Computed values

- H2O/ZrN(100) adsorption system with a bare substrate, molecular adsorption, coverage 0.73 nm⁻²: r2SCAN+rVV10 (remark: the program warned about an electronic state) shortest O-Zr bond length between adsorbate and surface 2.42 Å, largest change in O-H bond length on adsorption 0.010 Å
- atomic O adsorbed on hydroxylated monoclinic ZrO2(-111), with 2.3 terminal OH, 2.3 bridging OH and 2.3 H2O per nm², 0.75 adsorbates per nm²: r2SCAN+rVV10 shortest O-Zr bond length between adsorbate and surface 2.14 Å, shortest O(ads)–O(surf) bond 1.47 Å
- SiI2OCH3 adsorbed on Si-terminated ZrSi2(021) (axes c < a < b): rev-vdW-DF2 minimum adsorbate–surface O–Zr distance 2.43 Å, shortest adsorbate-surface Si-Si bond length 2.31 Å, minimum adsorbate–surface Si–Zr distance 3.33 Å, carbon–hydrogen bond length in the adsorbate 1.10 Å, carbon–oxygen bond length in the adsorbate 1.45 Å, oxygen–silicon bond length in the adsorbate 1.69 Å